First-principles data

Task: estimate the ωB97X-D3(BJ) result for gaseous SiCl3(iPr-amd)⁻ (doublet, anion of: trichloro(N,N'-diisopropylacetamidinato)silane).
Answer: Hirshfeld charge on Si 0.35 e, lowest Cl Hirshfeld atomic charge -0.26 e, highest net charge on an individual chlorine atom from Hirshfeld population analysis -0.22 e, Hirshfeld charge of the N,N'-diisopropylacetamidinate ligand -0.62 e, Hirshfeld spin density on Si 0.06 and Hirshfeld spin population on each Cl atom 0.01